Computed values

Calculations on an unsupported 8-cation-layer HfO2 (100) slab cleaved from the tetragonal P42/nmc phase (orientation given for a 3.6 × 3.6 × 5.2 Å bulk cell, excess oxygen bound as peroxide, 3 O per 37 Å² cell on each surface) with one-shot HSE06 on r²SCAN+rVV10 orbitals and geometries (remark: not checked against measurements; it may have no barrier to the lower form; only metastable) yield a surface energy (mean of both faces, relative to the crystal and free O2 at 0 K) of 2.3 J/m² and an energy relative to the bulk monoclinic (P21/c) phase and free O2 at 0 K of 824.7 meV per cation. Calculations on a free-standing (101) film of 5 cation layers cut from tetragonal (P42/nmc) Hf0.5Zr0.5O2 (indexed on a 3.6 × 3.6 × 5.2 Å cell, Hf and Zr in alternate planes, with 3 HCl taken up on each face per 45 Å² cell) with r²SCAN on r²SCAN+rVV10 geometries (remark: not checked against measurements; it may have no barrier to the lower form; only metastable) yield a surface energy (mean of both faces, relative to the crystal and free HCl at 0 K) of -0.1 J/m², an energy relative to the bulk monoclinic (P21/c) phase and free HCl at 0 K of 78.0 meV per cation and an energy change from the bare film (per HCl taken up, negative if favorable) of -1.317 eV.